Simulation summary

DFT (PBE) gives rock-salt rubidium bromide (+2% biaxial strain in (001), no Poisson relaxation) a calculated bandgap energy of 4.26 eV. Experimentally, unstrained RbBr (rocksalt, Fm-3m) has a band gap of 7.4 eV.
optB88-vdW gives PtSSe (space group No. 156) (uniaxially strained by +1% along [1-100]) a calculated bandgap energy of 0.00 eV.
DFT-LDA gives RbCuAlN2 (space group No. 115) (+1.5% biaxial strain in (001), no Poisson relaxation) a calculated bandgap energy of 0.00 eV.
GW (G0W0 from PBE) gives cubic perovskite lead titanium oxide a calculated bandgap energy of 3.06 eV.